Q: What does r2SCAN give for orthorhombic K₆Au₃S₂ (Immm)?
A: The net magnetization is 0.00 μB/atom.

Q: What does r2SCAN give for tetragonal Li₂MoOsAl₄ (P4/mmm)?
A: The net magnetization is 0.00 μB/atom.

Q: What does r2SCAN+rVV10 give for rhombohedral ThSb₂O₂(BO₃)₂ (R3̄m)?
A: The net magnetization is 0.00 μB/atom.

Q: What does r2SCAN give for tetragonal ThAuSb (P4/nmm)?
A: The net magnetization is 0.00 μB/atom.

Q: What does r2SCAN give for hexagonal InZrS₂ (P6̄m2) (remark: the magnetic order is undecided)?
A: The net magnetization is 0.14 μB/atom.

Task: estimate the r2SCAN result for YBi3O6 (Pmn21).
Answer: net magnetization 0.00 μB/atom

Task: estimate the r2SCAN+rVV10 result for rhombohedral AgTaO₃ (R3̄c).
Answer: net magnetization 0.00 μB/atom

Q: What does r2SCAN give for tetragonal BaIr₂Si (P4mm)?
A: The net magnetization is 0.00 μB/atom.